Simulation summary

crystal; symmetry; theory; result
HgZn3Te4; Pmn21; r2SCAN+rVV10; "Hg 5d orbital occupancy per atom 10; barycentre of the filled part of the Hg 5d band referenced to the valence band edge Ev -6.95 eV; Zn 3d orbital occupancy per atom 10; barycentre of the filled part of the Zn 3d band referenced to the valence band edge Ev -7.05 eV; Te 5s orbital occupancy per atom 1.9; barycentre of the filled part of the Te 5s band referenced to the valence band edge Ev -11.30 eV"
ZrVFe; Amm2; DFT (r2SCAN); "Zr 4d orbital occupancy per atom 3.2; normalized first moment of the occupied Zr 4d projected density of states about EF -1.77 eV; V 3d orbital occupancy per atom 3.9; normalized first moment of the occupied V 3d projected density of states about EF -1.51 eV; Fe 3d orbital occupancy per atom 6.7; normalized first moment of the occupied Fe 3d projected density of states about EF -2.47 eV"
PdPtCuZn; F-43m, no. 216; DFT (r2SCAN); "Pd 4d orbital occupancy per atom 9.5; normalized first moment of the occupied Pd 4d projected density of states about EF -3.03 eV; Pt 5d orbital occupancy per atom 9.3; normalized first moment of the occupied Pt 5d projected density of states about EF -3.16 eV; Cu 3d orbital occupancy per atom 9.8; normalized first moment of the occupied Cu 3d projected density of states about EF -2.37 eV"
BaPtAuZn2; I4mm; DFT (r2SCAN); "Ba 5p orbital occupancy per atom 6.0; normalized first moment of the occupied Ba 5p projected density of states about EF -13.61 eV; Pt 5d orbital occupancy per atom 9.5; normalized first moment of the occupied Pt 5d projected density of states about EF -3.00 eV; Au 5d orbital occupancy per atom 9.8; normalized first moment of the occupied Au 5d projected density of states about EF -4.87 eV"
Mg₂RhIn; P4/mmm, no. 123; DFT (r2SCAN); "Rh 4d orbital occupancy per atom 8.9; normalized first moment of the occupied Rh 4d projected density of states about EF -2.03 eV; In 5s orbital occupancy per atom 1.4; normalized first moment of the occupied In 5s projected density of states about EF -5.52 eV; In 5p orbital occupancy per atom 2.7; normalized first moment of the occupied In 5p projected density of states about EF -3.09 eV"
Hg3PaCl6; C2/m; r2SCAN+rVV10; "Hg 5d orbital occupancy per atom 10; normalized first moment of the occupied Hg 5d projected density of states about EF -6.36 eV; Pa 6d orbital occupancy per atom 2.5; Pa 5f orbital occupancy per atom 1.6; normalized first moment of the occupied Pa 5f projected density of states about EF -3.31 eV; Cl 3p orbital occupancy per atom 5.3"
Ca₂MnRh₄As₃; P-4m2, no. 115; DFT (r2SCAN); "As 4p orbital occupancy per atom 3.8; normalized first moment of the occupied As 4p projected density of states about EF -4.38 eV"
L21 HoAg₂In; -; DFT (r2SCAN); "Ho 5d orbital occupancy per atom 2.3; normalized first moment of the occupied Ho 5d projected density of states about EF -2.41 eV; Ag 4d orbital occupancy per atom 9.7; normalized first moment of the occupied Ag 4d projected density of states about EF -5.29 eV; In 5s orbital occupancy per atom 1.2; normalized first moment of the occupied In 5s projected density of states about EF -6.06 eV"